[HSEsol] MnGaB (110) surface (space group No. 65), 8.3 Å thick film: computed band gap = 0.00 eV
[r²SCAN+SOC] Ca₅Pd₄Ag (space group No. 123): computed band gap = 0.00 eV
[HSEsol] Pt₂Sn (100) surface (space group No. 139), 9.8 Å thick film: computed band gap = 0.00 eV
[HSE] EuGa₂Al₂ (100) surface (space group No. 139), 4.2 Å thick film: computed band gap = 0.00 eV
[GGA-PBEsol] Ni₄CuAg₂ (space group No. 63): computed band gap = 0.00 eV
[GGA-PBEsol] V₂Ti₂O₇ (010) surface (space group No. 12), 12.8 Å thick film: computed band gap = 0.00 eV
[MS-PBEl] Mo₂ReS₅Te (space group No. 8): computed band gap = 0.00 eV
[HSE06@PBE] TeSe₅ (100) surface (space group No. 5), 5.3 Å thick film: computed band gap = 0.86 eV
[HSE] SnSe (110) surface (space group No. 139), 12.1 Å thick film: computed band gap = 0.44 eV; vs experiment: bulk SnSe (orthorhombic distorted rocksalt): band gap = 0.9 eV
[vdW-DF2] V₂MoS₆ (space group No. 12): computed band gap = 0.00 eV
[HSE] Ti₈Al (001) surface (space group No. 139), 5.9 Å thick film: computed band gap = 0.00 eV
[B3PW91] InGaTeS (space group Pm): computed band gap = 1.39 eV
[GGA-PBEsol] GaO (space group No. 71): computed band gap = 1.78 eV
[HISS] Ag₇Au₂Cu (space group No. 6): computed band gap = 0.00 eV
[HSE] La2CoAlO6 (space group R-3), (11-20) surface, 8.0 Å film: computed band gap = 3.06 eV
[HSE12s] As₇P₅Te₁₂ (space group No. 8): computed band gap = 0.00 eV